DFT results

Calculations on La4Te3S (space group R-3m) with r2SCAN yield a shear modulus of 28 GPa and a Young's modulus of 73 GPa.

With r2SCAN, we obtain for tetragonal Hf3Ge (space group P4_2/n) (species: H2) an energy given off on taking up H2 of 1.78 eV per molecule and a mass that the first step takes up as H2 of 0.17 %.

Calculations on the neutral nitrogen vacancy (VN) in orthorhombic PtCa2N2 (space group Immm) with r²SCAN+rVV10 yield a change of the net moment by a vacancy of 0.72 μB.

With HSE06+D3, we obtain for triclinic In16Sc15HoS48 (space group P1) a volume of 22 Å³ per atom.

Calculations on dolomite-type MgSnB2O6 with r²SCAN+U yield a formation energy of -2.6 eV per atom.

Calculations on a CrB-type YGe(101) slab with r2SCAN yield a work function of 3.7 eV.

With r2SCAN, we obtain for tetragonal Mo6Ta (space group I4/mmm) a density of 11.27 g/cm³, an energy above competing phases of 0 meV/atom, a cohesive energy of 6.05 eV/atom and a states at Fermi level of 0.39 per eV per atom.

Calculations on orthorhombic Zr4BiTe3 (space group Pmmn) with r²SCAN+D4 yield a density of 7.60 g/cm³, an energy above competing phases of 23 meV/atom and a states at Fermi level of 0.60 per eV per atom.

Calculations on a neutral O vacancy in BaLaMgRuO6 (space group I-4) (O-rich) with r2SCAN yield a formation energy of 3.9 eV.

Calculations on an orthorhombic CdK2Te2(010) slab (space group Ibam) with r²SCAN+rVV10 yield a surface energy of 0.2 J/m².

Calculations on monoclinic GeNbTe6 (space group Pm) with r²SCAN+rVV10 yield a bulk modulus of 32 GPa.

Calculations on rhombohedral Fe3Ge2 (space group R-3m) with r2SCAN yield a density of 7.53 g/cm³, an energy above competing phases of 24 meV/atom, a cohesive energy of 4.39 eV/atom and a states at Fermi level of 0.51 per eV per atom.